First-principles data

Crystal & Symmetry & Case & Method & Work function [eV] \\
\hline
Mg3Y3Au2Cu & P-62m & (10-10) surface plane, 6.5 Å slab & DFT (PBEsol) & 3.18 \\
CoTi2S4 & C2/m & (001) surface plane, 5.1 Å slab & HSE06 hybrid DFT & 5.18 \\
NbNiCuAl & F-43m & (110) surface plane, 8.5 Å slab & DFT (PBEsol) & 4.70 \\
Nb2CoAl3 & - & (10-10)-oriented film, thickness t ≈ 13 Å (ordered-cell indices), Si substitution at the outermost Al sites & r2SCAN meta-GGA & 3.94 \\
RhPt2Ni2Al5 & P4/mmm & (110) surface plane, 8.3 Å slab & r²SCAN+rVV10 & 4.91 \\
MnAgAl2 & P4/mmm & (110) surface plane, 5.9 Å slab & MS-B86bl & 4.48 \\
Y2Ni2Sn & Immm & (010) surface plane, 5.6 Å slab & v2-sregTM & 3.83 \\
MgLaRhGe2 & I-4m2 & (100) surface, 12.5 Å film & r²SCAN+SOC & 3.58 \\
Sc3Zn4Si2 & P-62m & (10-10) surface, 16.7 Å film & HISS & 3.41 \\
Sc2Ge & P4/nmm & (001) surface plane, 7.4 Å slab & DFT-LDA & 3.44 \\
Ti3WIr2 & P4/mmm & (110) surface, 8.8 Å film & r2SCAN meta-GGA & 4.47 \\
YScGe2 & Pmc21 & (010) surface, 5.6 Å film & HSE12 & 3.35 \\
BaPdCuGa & R3m & (11-20) surface plane, 4.4 Å slab & WC & 3.12 \\
LaRhGeO & P4/nmm & (100) surface plane, 6.2 Å slab & HSE06 hybrid DFT & 3.44 \\
RhPt3 & I4/mmm & (100) surface plane, 5.8 Å slab & WC & 5.58 \\
TiCoNiCu & - & (110)-oriented film, approximately 8 Å thick, with Ag on the outermost Cu sites & DFT (PBEsol) & 4.72 \\